Simulation summary

Task: estimate the DFT (LDA) result for monoclinic Ge₅C₇ (Cm, No. 8) (remark: doubtful: it includes the strain energy of another functional's geometry).
Answer: formation energy 0.84 eV per atom

Q: What does DFT-PBE give for rhombohedral lanthanum cobaltate (LaCoO₃) (R3̄c, No. 167)?
A: The magnetic moment is 0.26 μB per atom.
Measurements on LaCoO3 (perovskite, pseudocubic) find a saturation moment per atom of 0.7 μB (10 K, per Co, at 25 kOe in plane; epitaxial film, tensile-strained on SrTiO3/Si(100), SQUID magnetometry).

Task: estimate the DFT-PBE result for NbWTi2O8 (Immm).
Answer: calculated band gap 0.00 eV

Task: estimate the DFT-PBEsol result for a sheet of Mg2PbBr6.
Answer: calculated smallest direct gap 3.684 eV